elementary step NH3(ad) → NH2(ad) + H(ad) on acac-modified Ru(10-15) (ligand density 1.8 nm⁻²), 1.69 nm² cell, acac: acetylacetonate by harmonic transition-state theory on optB88-vdW//rev-vdW-DF2 (remark: the same calculation in rev-vdW-DF2 missed its lab check on clean surfaces' barriers; any barrier to entering the layer is left out) → log10 of the reactive sticking coefficient at 300 °C, neglecting site blocking by the layer 0.0
reaction Rh(CH2CHCHCH2)(Cp)* → Rh(cyclo[CCHCHCHCH])(CH2CHCHCH2)* + H* on Rh(111) precovered with 5.7 NH per nm², surface cell area 1.57 nm² by harmonic transition-state theory on rev-vdW-DF2 (remark: this method missed its lab check on clean surfaces' barriers; may be too fast, as any rise to the separated fragments isn't counted) → log10 of the reactive sticking coefficient at 300 °C, neglecting site blocking by the layer -0.1